Calculated properties

AM05 run on trigonal AlSiCN in P3m1, no. 156, -1.6% uniaxial deformation along [11-20] finished: strain energy Es = 3.462 meV per atom, uniaxial stress (tension positive) = -6.591 GPa
CHGNet 0.3.0+D3(BJ) (machine-learned potential) run on orthorhombic SrSnO3 (strontium tin oxide) in Cmcm, no. 63, +0.8% uniaxial deformation along [100] finished: strain energy Es = 0.498 meV per atom, uniaxial stress (tension positive) = 1.512 GPa
BLYP run on orthorhombic Na2Pd3O4 in Immm, no. 71, +2% [001] uniaxial strain, lateral dimensions fixed finished: strain energy Es = 1.432 meV per atom, uniaxial stress (tension positive) = 1.933 GPa
SOGGA run on Sc2RuPt in P4/mmm, +3% biaxial strain in the (100) plane, other dimensions held finished: strain energy Es = 32.24 meV per atom, average in-plane stress (tensile positive) = 10.01 GPa
PET-MAD-S 1.6 (machine-learned potential) run on stannite copper cadmium tin sulphide, +3.6% [100] uniaxial strain, lateral dimensions fixed finished: strain energy Es = 7.119 meV per atom, uniaxial stress (tension positive) = 2.945 GPa
non-SCC DFTB (tight binding) run on SiO2 in C2221, +4.5% uniaxial strain along [001], other dimensions held (remark: doubtful: the cell's symmetry or starting geometry may have kept it from a lower structure) finished: strain energy Es = 7.151 meV per atom, uniaxial stress (tension positive) = 0.587 GPa
GFN1-xTB (tight binding) run on trigonal ordered Sn0.25Si0.75 in P-3m1, no. 164, +4.5% [0001] uniaxial strain, lateral dimensions fixed finished: strain energy Es = 21.37 meV per atom, uniaxial stress (tension positive) = 5.940 GPa
r2SCAN+D3(BJ) run on monoclinic Ag2ZnSiSSe3 in Cm, no. 8, (100) biaxial strain, ε = -0.8% finished: strain energy Es = 0.842 meV per atom, average in-plane stress (tensile positive) = -0.735 GPa
rVV10 run on PbBrI in R-3m, -1% biaxial strain in the (0001) plane finished: strain energy Es = 0.643 meV per atom, average in-plane stress (tensile positive) = -0.267 GPa
PBEsol+D3 run on monoclinic Cs4Cu4Te3Se in Cm, no. 8, -1.5% uniaxial deformation along [100] finished: strain energy Es = 0.557 meV per atom, uniaxial stress (tension positive) = -0.312 GPa
DFT-r2SCAN run on monoclinic Tl2BaSn2Te4 in C2/m, no. 12, +1.5% uniaxial deformation along [010] finished: strain energy Es = 0.999 meV per atom, uniaxial stress (tension positive) = 0.568 GPa
rigid-ion Morse (force field) run on tetragonal ZrGeO4 (zirconium orthogermanate) in I4_1/a, no. 88, (001) biaxial strain, ε = -0.75% finished: strain energy Es = 2.279 meV per atom, average in-plane stress (tensile positive) = -4.691 GPa
DFT-PBEsol run on Mg3ZnO4 in R-3m, -1.6% uniaxial strain along [1-100] finished: strain energy Es = 2.269 meV per atom, uniaxial stress (tension positive) = -4.633 GPa
AM05 run on tetragonal CsRbK4Te2H2 in I4/mmm, no. 139, -4.5% uniaxial deformation along [110] finished: strain energy Es = 6.308 meV per atom, uniaxial stress (tension positive) = -1.399 GPa
PET-OMat-S (machine-learned potential) run on trigonal Sn6SiC in P3m1, no. 156, (0001) biaxial strain, ε = +0.75% finished: strain energy Es = 0.775 meV per atom, average in-plane stress (tensile positive) = 0.574 GPa
r2SCAN+D3(BJ)-ATM run on monoclinic Sr5MgO6 in C2/m, no. 12, (100) biaxial strain, ε = +2% finished: strain energy Es = 7.527 meV per atom, average in-plane stress (tensile positive) = 3.731 GPa